{"formula": "the gas-phase dissociative electron attachment e⁻ + Co(CO)(NO)(N2) → Co(CO)(NO)⁻ + N2", "xc": "ωB97M-V//ωB97X-D3(BJ)", "remark": "not checked against measurements; spin-contaminated", "thermochemical threshold at 0 K [eV]": -1.00}
{"formula": "adsorption structure of BF3 on dehydrated a-SiO2 bearing 1.4 free OH nm⁻² and strained, surface-exposed silicon atoms", "case": "coverage 0.69 per nm², reacted: split into BF2 (on O) and F (on Si), 1 B-F bond opened", "xc": "rev-vdW-DF2//r2SCAN+rVV10", "remark": "the same calculation in r2SCAN+rVV10 missed its lab check; one small patch, and a learned potential made the glass; the surface is metastable, as it has a lower form; other products may be lower", "reactive adsorption energy E_ads vs. gas-phase adsorbate (more negative = stronger binding) [eV]": -2.97}
{"formula": "polar orthorhombic (Pca21) Hf0.5Zr0.5O2 with Ca on 9.38% of the cation sites and compensating vacancies on 4.69% of the O sites", "case": "stress-free, one quasi-random Zr15Hf14Ca3O61 cell, single domain, axis 1 the long one and 3 along the polarization as counted from fluorite", "xc": "r2SCAN+rVV10", "remark": "not checked against measurements; a more distorted form of the stress-free polar phase is lower; uncertain, as one strain is very soft", "piezoelectric coefficient d33 [pm/V]": -1.7, "piezoelectric coefficient d31 [pm/V]": 21.3, "piezoelectric coefficient d32 [pm/V]": -18.4, "piezoelectric coefficient d15 [pm/V]": 5.1, "piezoelectric coefficient d24 [pm/V]": 9.0}
{"formula": "the aqueous oxidation of the Si-Si bond of SiH2(OH)-SiH2F (a cluster model of silicon) by H2O2", "case": "3 further explicit waters, etchant at 1 mol/L, multistep oxidation", "xc": "r2SCAN-D4/SMD//B3LYP-D4", "remark": "this method missed its lab check; the change with temperature is unreliable", "log₁₀(k_TST/s⁻¹) per bond (80 °C, [etchant] = 1 M)": 7.7}
{"formula": "gaseous aluminium monochloride (AlCl)", "case": "Cl atom (bonded to Al), isolated molecule", "xc": "RPBE ΔSCF on r2SCAN+rVV10 geometries", "remark": "its lab check passed, but lacked some of these elements", "Cl 2p3/2 core ionization energy (vacuum-level reference, calibrated using one measured peak) [eV]": 205.39, "Cl 2p3/2 binding energy shift relative to Cl bonded to H in gas-phase HCl [eV]": -2.00}
{"formula": "theta-tantalum nitride", "sg": "P-6m2", "case": "diffusion of the In_Ta-v_Ta complex, path: the lowest for long-range travel within one plane", "xc": "DFT-PBEsol", "remark": "a rival form or path lies close; not checked against measurements", "lowest eigenvalue of the saddle-point elastic dipole tensor relative to the orientation-averaged ground state (positive for lattice expansion) [eV]": -4.2, "ΔP_2 (ΔP_1 ≤ ΔP_2 ≤ ΔP_3), principal values of the saddle-point elastic dipole minus the orientation-averaged ground-state dipole, positive = expansive [eV]": 1.4, "largest principal value of the saddle-point elastic dipole tensor relative to the orientationally averaged ground-state dipole tensor (positive for lattice expansion) [eV]": 13.4}
{"formula": "reaction NbI5(g) + 13/2 SiH2I2(g) → NbSi2(s) + 9/2 SiI4(g) + 13/2 H2(g), per NbI5 consumed", "xc": "CCSD(T) with measured sublimation enthalpies and rev-vdW-DF2's formation energy of the solid", "ΔH_rxn(298 K) [eV]": -2.83}
{"formula": "freestanding ZrO2 membrane with (111) faces and 10 cation layers, derived from the polar oIII polymorph (Pca2_1)", "case": "polar axis c, with 1 × (F⁻ added on the positive face and O replaced by F on the negative face) per 46 Å² cell", "xc": "r2SCAN+rVV10", "remark": "not checked against measurements", "polar displacement in the middle of the film as a fraction of the bulk value, along the bulk displacement direction [%]": 103, "abs. IP polar displacement, cations vs. anions, film center [angstrom]": 0.237, "relative cation–anion displacement at the centre of the film (positive for cations shifted towards the positive surface) [angstrom]": 0.181}
{"formula": "pristine (100) surface of TiN", "case": "reaction RuO4 → RuO3* + O* at a full inhibitor layer of acetylacetone (enol) (bound by Hacac → C5H7O2* + ½ H2; 3.4 per nm²), less one molecule per cell,, 1.78 nm² cell, gas at 10 Pa", "xc": "transition-state theory on r2SCAN+rVV10", "remark": "not checked against measurements; from a constrained structure, not a true saddle; other bonds change too; with estimated vibrations", "log10 of the back-reaction rate constant in s⁻¹ at 250 °C": 7.9}
{"formula": "monoclinic hafnium oxide", "sg": "P2_1/c", "case": "lithium replacing hafnium (Li_Hf), net spin 0 μB at charge -1 and 1 μB at charge -2, in a metastable form at charge -2", "xc": "hybrid DFT (HSE06)", "remark": "one charge is never the lowest (negative U); the carrier changes its orbital on the way; one vibration describes it poorly; the host also self-traps holes; from an extrapolated curve; such barriers missed their lab check, and real ones can be far lower", "classical activation energy for hole capture at charge -2, from the CC diagram [eV]": 0.45, "E_b (Marcus), hole capture, q = -2 [eV]": 0.14}
{"formula": "reaction BC* → B* + C* on Ru/Si-terminated CsCl-type RuSi(110)", "xc": "harmonic transition-state theory on rev-vdW-DF2", "remark": "this method missed its lab check on barriers", "log10 k_b (s⁻¹ per site, unit coverages) at 300 °C": 8.2}
{"formula": "amorphous In-Zn oxide (In:Zn = 1:1)", "case": "O atom (bonded to 3 In and 1 Zn; 3.58 Å from the defect) at interstitial H (charge -1; as a hydroxyl; nearest metals In at 2.6 Å, In at 2.6 Å, Zn at 2.7 Å, In at 2.7 Å and In at 2.9 Å)", "xc": "HSE06 on r2SCAN geometries", "remark": "such values missed their lab check; a learned potential made the glass; it may ionize in a larger cell; metals trap two of the electrons, and in HSE06 such forms are almost never as stable as charge +1", "oxygen-17 quadrupolar coupling C_Q [MHz]": -1.22}